Simulation summary

DFT (PBE) gives a CLi(100) slab in No. 71 (film thickness 5.4 Å) a VBM depth below vacuum of 5.9 eV. PBE+D3(BJ) gives a GeO4Si(100) slab in No. 31 (film thickness 8.4 Å) a VBM depth below vacuum of 6.9 eV. DFT (PBEsol) predicts that an AgF4H2Na(010) slab in No. 12 (film thickness 7.0 Å) has a VBM depth below vacuum of 5.9 eV. DFT (PBE) predicts that neutral antisite sulfur on the tin sublattice (next to 2 S and 4 Se) in a sheet of SSeSn (supercell size: 36 atoms) has a VBM depth below vacuum of 6.2 eV.